Calculated properties

Calculations on HfSi4C5 [Cm] (on the lattice of GeSi4C5) with DFT (PBEsol) (remark: doubtful: a control may not isolate what it is meant to, or may not be quite as described; without LO-TO splitting) yield a top optical phonon of 929 cm⁻¹.